The reaction Ge2H6(g) → Ge2H5* + H* (dissociative adsorption) at two top atoms that surface each other across a trough (bare Si and bare Si) on otherwise H-covered Si(110) (1.25 nm² cell) was studied in transition-state theory on rev-vdW-DF2//r2SCAN+rVV10 (remark: r2SCAN+rVV10 missed its lab check on barriers; a barrierless path may exist), where its log10 of the rate of crossing the barrier in s⁻¹ (from the gas at 1 Torr, per free site, 400 °C) equals 4.3, its log10 of the rate of crossing the barrier in s⁻¹ (from the gas at 1 Torr, per free site, 600 °C) equals 3.7, its log10 of the rate of crossing the barrier in s⁻¹ (from the gas at 1 Torr, per free site, 800 °C) equals 3.3 and its log10 of the rate of crossing the barrier in s⁻¹ (from the gas at 1 Torr, per free site, 1000 °C) equals 3.1.

The etch step (*O)2SiF2 + HCOOH(g) → (*O)SiF2(OCHO) + *OH (HCOOH breaking the Si-O back bond; once the site has reacted with 1 HF) on a-SiO2 surface with OH coverage of 4.1 nm⁻² (at the Si atom initially bonded to two F (1.57, 1.58 Å) and two O (1.60, 1.61 Å), 1.61 Å bond cleaved, 1.45 nm² surface cell) was studied in transition-state theory on rev-vdW-DF2//r2SCAN+rVV10 (remark: r2SCAN+rVV10 missed its lab check on barriers; one patch of a glass that a learned potential made; one site of one small amorphous model; the surface is metastable, as it has a lower form), where its log10 of the rate of crossing the barrier in s⁻¹ (from the gas at 1 Torr, per free site, 25 °C) equals -3.7, its log10 of the rate of crossing the barrier in s⁻¹ (from the gas at 1 Torr, per free site, 250 °C) equals -1.8, its log10 of the rate of crossing the barrier in s⁻¹ (from the gas at 1 Torr, per free site, 600 °C) equals -0.6, its log10 of the rate constant of crossing the barrier in s⁻¹ (from the adsorbed state, 25 °C) equals -2.5, its log10 of the rate constant of crossing the barrier in s⁻¹ (from the adsorbed state, 250 °C) equals 3.8 and its log10 of the rate constant of crossing the barrier in s⁻¹ (from the adsorbed state, 600 °C) equals 7.1.

The etch step (*Ge)2(*GeH)Si(OH) + HBr(g) → (*Ge)2(*GeH)SiBr + H2O(g) (HBr replacing OH) on dimer-reconstructed (100) face of Si0.5Ge0.5 with OH bound to each dimer's silicon atom and H to its germanium partner, alternating sides along the row (Si center, neighbors before reaction O (1.66 Å), Ge (2.39 Å), Ge (2.39 Å) and Ge (2.46 Å), scission of the 1.66 Å bond, 1.22 nm² cell) was studied in transition-state theory on RPBE//r2SCAN+rVV10 (remark: r2SCAN+rVV10 missed its lab check on barriers; one random arrangement of the alloy), where its log10 of the rate of crossing the barrier in s⁻¹ (from the gas at 1 Torr, per free site, 25 °C) equals -12.0, its log10 of the rate of crossing the barrier in s⁻¹ (from the gas at 1 Torr, per free site, 250 °C) equals -5.9 and its log10 of the rate of crossing the barrier in s⁻¹ (from the gas at 1 Torr, per free site, 600 °C) equals -2.7.